Relaxed structures from a DFT study of the aqueous equilibrium [MoO(OH)3(H2O)] + C4H6O6 ⇌ [MoO(C4H4O6)(OH)(H2O)2] + H2O; ligand, in any protonation state: L-tartrate

They can include metastable forms and fragments. Learned potentials proposed many of the starting structures.

A dissolved species (4 C, 9 H, 1 Mo and 10 O atoms, doublet), relaxed in B3LYP-D4 in a continuum of water:
24
pbc="F F F"
Mo -0.283 -1.725 -1.091
O -0.865 -1.483 0.833
C -1.235 -0.286 1.218
O -1.595 -0.015 2.357
C -1.189 0.76 0.099
O -0.528 0.235 -1.01
C -0.598 2.103 0.585
O -1.486 2.766 1.463
C 0.8 2.011 1.211
O 0.999 2.793 2.258
O 1.708 1.318 0.783
H -2.245 0.987 -0.147
H -0.477 2.741 -0.307
O 0.647 -3.353 -0.549
O 0.759 -1.714 -3.021
O -1.657 -2.263 -1.905
O 1.853 -0.905 -0.717
H -1.799 2.118 2.124
H 0.162 3.263 2.468
H 0.418 -3.726 0.318
H 1.717 -1.561 -2.944
H 0.642 -2.499 -3.584
H 2.438 -1.507 -0.232
H 1.814 -0.058 -0.208

A dissolved species (4 C, 7 H, 1 Mo and 9 O atoms, doublet), relaxed in B3LYP-D4 in a continuum of water:
21
pbc="F F F"
Mo -1.145 1.107 -1.488
O 0.713 0.617 -2.08
C 1.269 -0.471 -1.59
O 2.359 -0.889 -1.938
C 0.404 -1.155 -0.521
O -0.819 -0.466 -0.408
C 1.141 -1.164 0.825
O 1.437 0.164 1.216
C 0.258 -1.847 1.877
O -0.083 -3.011 1.8
O -0.121 -1.073 2.883
H 0.234 -2.198 -0.836
H 2.054 -1.771 0.72
O -2.098 0.852 -2.85
O -2.587 1.639 -0.024
O -0.553 2.927 -1.272
H 2.341 0.207 1.563
H 0.267 -0.18 2.743
H -2.584 2.535 0.357
H -2.788 1.01 0.693
H 0.301 3.165 -1.67

A dissolved species (4 C, 11 H, 1 Mo and 11 O atoms, doublet), relaxed in B3LYP-D4 in a continuum of water:
27
pbc="F F F"
Mo 0.781 -1.544 1.382
O 1.205 -0.098 -0.028
C 1.383 1.18 0.038
O 1.915 1.788 0.965
C 0.847 1.943 -1.177
O 1.229 3.296 -1.136
C -0.699 1.806 -1.324
O -1.093 0.53 -1.797
C -1.479 2.104 -0.043
O -2.537 1.336 0.182
O -1.184 3.005 0.717
H 1.268 1.478 -2.082
H -1.002 2.585 -2.043
O -0.807 -1.769 -0.305
O 1.556 -3.033 -0.084
O -0.271 -0.23 2.308
O -0.325 -2.91 2.215
O 2.262 -1.612 2.183
H 1.478 3.499 -0.216
H -1.076 0.504 -2.766
H -2.605 0.66 -0.525
H -0.9 -0.96 -0.864
H -1.698 -2.021 -0.015
H 0.878 -3.322 -0.72
H 1.953 -3.841 0.283
H -0.847 -0.572 3.012
H -0.232 -3.801 1.839

A dissolved species (4 C, 9 H, 1 Mo and 10 O atoms, doublet), relaxed in B3LYP-D4 in a continuum of water:
24
pbc="F F F"
Mo 0.192 -0.916 -1.818
O 0.365 -1.919 -0.066
C -0.366 -1.519 0.945
O -0.345 -2.04 2.054
C -1.272 -0.328 0.616
O -0.925 0.198 -0.628
C -1.276 0.725 1.748
O -1.946 0.236 2.894
C 0.108 1.269 2.131
O 0.313 1.424 3.427
O 0.97 1.589 1.33
H -2.305 -0.728 0.596
H -1.841 1.595 1.377
O 1.925 -1.673 -2.307
O 1.592 0.817 -1.167
O -0.929 -1.802 -2.712
O 0.232 0.554 -3.441
H -1.63 -0.673 3.063
H -0.478 1.108 3.915
H 2.479 -1.144 -2.904
H 1.334 1.148 -0.271
H 2.54 0.617 -1.138
H 0.361 0.214 -4.343
H 0.9 1.248 -3.3

A dissolved species with 12 outer waters (4 C, 31 H, 1 Mo and 21 O atoms, doublet), relaxed in B3LYP-D4 in a continuum of water:
57
pbc="F F F"
Mo -1.224 -0.308 -1.249
O 0.216 -1.266 -2.324
C 1.047 -2.021 -1.659
O 1.992 -2.608 -2.177
C 0.76 -2.015 -0.151
O -0.598 -1.693 0.025
C 1.566 -0.844 0.456
O 1.032 0.342 -0.092
C 1.393 -0.813 1.973
O 1.672 -1.754 2.695
O 0.911 0.32 2.454
H 1.022 -2.976 0.312
H 2.642 -0.951 0.243
O -2.652 -0.876 -1.924
O -1.933 0.876 0.289
O -0.759 1.361 -2.157
H 1.721 0.803 -0.689
H 0.744 0.915 1.685
H -1.668 1.838 0.269
H -1.982 0.547 1.259
H -0.043 1.303 -2.838
O -2.275 -2.534 1.966
H -1.889 -3.181 2.607
H -1.587 -2.365 1.278
O 2.785 1.427 -1.608
H 2.975 2.352 -1.312
H 2.335 1.494 -2.482
O 1.287 3.88 1.275
H 0.49 3.633 0.747
H 1.399 3.165 1.919
O -3.003 2.591 -3.235
H -2.765 3.525 -3.322
H -2.198 2.165 -2.861
O -2.093 0.039 2.714
H -1.189 0.136 3.059
H -2.201 -0.939 2.565
O 2.359 -1.216 -4.631
H 2.286 -1.77 -3.822
H 3.309 -1.164 -4.816
O 1.339 1.229 -3.937
H 1.686 0.354 -4.25
H 1.414 1.836 -4.688
O 3.312 3.891 -0.558
H 3.151 4.648 -1.142
H 2.592 3.934 0.123
O -0.905 3.258 -0.263
H -1.49 3.993 -0.506
H -0.726 2.759 -1.101
O -4.525 -3.074 0.464
H -3.743 -2.924 1.047
H -5.195 -3.461 1.045
O 0.291 -2.209 5.079
H 0.824 -1.938 4.3
H -0.263 -1.44 5.281
O -1.163 -4.188 3.841
H -1.81 -4.576 4.45
H -0.675 -3.511 4.373

A dissolved species with 12 outer waters (4 C, 31 H, 1 Mo and 21 O atoms, doublet), relaxed in B3LYP-D4 in a continuum of water:
57
pbc="F F F"
Mo -0.141 0.444 -2.114
O 1.395 -0.501 -3.077
C 1.613 -1.749 -2.755
O 2.497 -2.439 -3.249
C 0.678 -2.241 -1.642
O -0.501 -1.477 -1.704
C 1.341 -1.902 -0.289
O 1.392 -0.494 -0.255
C 0.47 -2.429 0.853
O 0.365 -3.617 1.112
O -0.178 -1.512 1.543
H 0.48 -3.318 -1.738
H 2.337 -2.364 -0.204
O -1.206 0.858 -3.346
O -1.159 1.034 -0.428
O 0.974 2.015 -1.836
H 2.166 -0.168 0.315
H 0.051 -0.628 1.18
H -0.675 1.501 0.328
H -1.923 0.492 -0.049
H 0.427 2.82 -1.621
O 3.277 0.34 1.31
H 2.762 0.331 2.156
H 3.228 1.278 1.017
O -0.322 -3.963 3.819
H -1.277 -4.095 3.922
H -0.178 -3.907 2.849
O -4.619 1.855 -0.743
H -4.187 1.098 -0.288
H -4.948 2.422 -0.03
O 0.493 -1.54 4.892
H -0.246 -1.227 5.435
H 0.175 -2.388 4.495
O 0.125 2.136 1.568
H 0.971 2.486 1.192
H -0.33 2.903 1.948
O -2.869 3.162 -2.444
H -3.481 2.712 -1.812
H -2.434 2.432 -2.918
O 2.476 2.744 0.29
H 2.828 3.634 0.141
H 2.069 2.458 -0.568
O 1.601 0.564 3.465
H 1.15 -0.202 3.888
H 0.926 1.025 2.927
O -3.231 -0.252 0.468
H -3.258 -0.343 1.433
H -3.151 -1.176 0.1
O -0.601 4.181 -1.286
H -0.716 4.199 -0.324
H -1.468 3.855 -1.641
O -2.756 -2.59 -0.736
H -1.906 -2.242 -1.107
H -2.493 -3.295 -0.124
O 4.229 -1.147 -5.045
H 3.608 -1.573 -4.414
H 4.15 -0.2 -4.857

A dissolved species with 12 outer waters (4 C, 33 H, 1 Mo and 22 O atoms, doublet), relaxed in B3LYP-D4 in a continuum of water:
60
pbc="F F F"
Mo -1.054 -2.2 -1.035
O -1.762 -1.904 0.858
C -2.12 -0.702 1.193
O -2.553 -0.415 2.312
C -2.009 0.319 0.057
O -1.202 -0.206 -0.967
C -1.513 1.697 0.512
O -2.376 2.262 1.492
C -0.079 1.672 1.074
O 0.596 2.785 1.008
O 0.394 0.673 1.613
H -3.047 0.468 -0.301
H -1.536 2.364 -0.358
O -0.304 -3.914 -0.462
O 0.189 -2.204 -2.689
O -2.462 -2.644 -1.845
O 1.002 -1.498 0.067
H -2.567 1.567 2.155
H 0.127 3.54 0.459
H -0.415 -4.129 0.492
H 0.085 -1.482 -3.39
H 1.172 -2.483 -2.672
H 1.43 -2.167 0.662
H 0.782 -0.743 0.655
O 0.671 1.292 -2.339
H 1.514 0.861 -2.065
H -0.019 0.836 -1.8
O 2.841 -0.255 -1.515
H 3.553 0.136 -0.987
H 2.24 -0.701 -0.866
O -1.893 -2.691 3.893
H -1.427 -2.373 4.681
H -2.146 -1.879 3.401
O -0.048 -0.27 -4.431
H 0.624 -0.321 -5.127
H 0.269 0.43 -3.803
O -1.638 4.598 2.897
H -2.437 4.828 3.394
H -1.885 3.803 2.373
O 0.82 4.016 -2.702
H 0.79 3.037 -2.559
H 1.763 4.234 -2.752
O 2.694 -2.815 -2.678
H 3.024 -1.971 -2.304
H 2.711 -3.469 -1.931
O 2.315 -4.628 -0.7
H 1.342 -4.438 -0.705
H 2.582 -4.264 0.166
O -0.333 -4.338 2.334
H -0.399 -5.224 2.72
H -0.902 -3.754 2.899
O -0.486 6.629 1.432
H -1.135 7.332 1.278
H -0.953 5.965 1.998
O 2.118 -3.294 1.779
H 1.284 -3.703 2.12
H 2.569 -2.915 2.548
O -0.471 4.594 -0.383
H 0.044 4.592 -1.227
H -0.374 5.462 0.072

A dissolved species with 12 outer waters (4 C, 33 H, 1 Mo and 22 O atoms, doublet), relaxed in B3LYP-D4 in a continuum of water:
60
pbc="F F F"
Mo -1.342 -0.579 -0.205
O -2.535 0.332 1.199
C -2.637 1.625 1.153
O -3.286 2.293 1.962
C -1.901 2.276 -0.021
O -1.044 1.346 -0.609
C -1.188 3.594 0.371
O -2.114 4.55 0.843
C -0.027 3.438 1.359
O -0.012 4.295 2.359
O 0.872 2.621 1.224
H -2.694 2.584 -0.731
H -0.726 3.991 -0.547
O -1.334 -2.198 0.909
O 0.357 -1.23 -1.327
O -2.397 -1.068 -1.428
O 0.373 -0.085 1.17
H -2.76 4.082 1.413
H -0.799 4.88 2.283
H -0.776 -2.276 1.72
H 1.186 -0.629 -1.343
H 0.177 -1.492 -2.281
H 1.145 -0.694 1.317
H 0.697 0.834 1.087
O -0.141 -2.01 -3.787
H -0.849 -2.674 -3.558
H 0.592 -2.515 -4.171
O 1.794 -3.467 -0.482
H 2.461 -3.667 -1.155
H 1.279 -2.711 -0.845
O -0.324 0.686 -4.525
H -0.286 -0.276 -4.324
H 0.051 0.77 -5.414
O 3.293 2.331 2.529
H 2.391 2.516 2.185
H 3.157 2.003 3.431
O -2.089 -3.596 -2.815
H -1.645 -3.998 -2.024
H -2.527 -2.811 -2.44
O 2.463 0.224 -1.535
H 2.973 0.394 -0.71
H 2.031 1.068 -1.813
O 2.444 -1.757 1.612
H 3.133 -1.1 1.355
H 2.38 -2.401 0.87
O 3.982 0.358 0.793
H 4.943 0.346 0.669
H 3.798 1.082 1.447
O 0.242 -2.546 3.167
H 1.12 -2.318 2.795
H 0.301 -3.487 3.392
O -0.905 -4.496 -0.493
H -1.119 -3.69 0.045
H 0.066 -4.436 -0.582
O 0.799 2.183 -2.445
H 0.472 1.698 -3.238
H 0.13 1.957 -1.756
O -4.542 0.892 4.049
H -4.991 1.569 4.577
H -4.111 1.391 3.32
